Computed values

crystal	space group	theory	N(EF) including spin-orbit coupling [per eV per atom]
AuHf3Ni2Zn3	P-62m, No. 189	r2SCAN meta-GGA	0.56